{"compound": "bare CoSi2(111) slab whose topmost trilayer is Si–Co–Si", "system": "surface Co atom (bonded to 7 Si, and to Si of the adsorbate; 0.4 Å below the adsorbate-free surface's top heavy atom) beside reacted SiH(NMe2)3 (split into C6H18N3Si (on Co and Si) and H (on Co)), adsorbate coverage of 0.91 per nm²", "method": "r2SCAN ΔSCF on r2SCAN+rVV10 geometries", "remark": "its lab check passed, but had no case like this; other products may be lower", "core-level Co 2p3/2 binding-energy shift (relative to the substrate's own line) [eV]": 0.34, "initial-state part of the Co 2p3/2 shift (relative to the substrate's own line) [eV]": 0.35, "final-state (screening) part of the Co 2p3/2 shift (relative to the substrate's own line) [eV]": -0.01}
{"compound": "bare Co(0001)", "system": "surface Co atom (bonded to H and 9 Co; level with the adsorbate-free surface's top heavy atom; one of 2 alike) beside reacted trisilylamine (split into H8NSi3 (on Co) and H (on Co)), coverage 1.19 per nm²", "method": "RPBE ΔSCF on r2SCAN+rVV10 geometries", "remark": "its lab check passed, but had no case like this; other products may be lower; about the mean of a spin-split line", "core-level Co 2p3/2 binding-energy shift (relative to the substrate's own line) [eV]": -0.15}
{"compound": "bare RuAl(110)", "system": "Co atom (bonded to 5 C and Co) of intact adsorbed dicobalt hexacarbonyl tert-butylacetylene, coverage 1.00 per nm²", "method": "RPBE ΔSCF on r2SCAN+rVV10 geometries", "remark": "not checked against measurements; at best metastable, as a reacted form is lower; less sure for a transition metal in a compound", "core-level Co 2p3/2 binding-energy shift (relative to Co bonded to 5 C and Co in gaseous CCTBA, after adding the adsorbate-free surface's work function) [eV]": -2.10}